Computed values

rev-vdW-DF2 gives AlH(CH3) adsorbed on Al-terminated RuAl(100) precovered with 3.1 (Cp) per nm² (1.61 nm² cell) an intra-adsorbate Al–H bond length of 1.74 Å.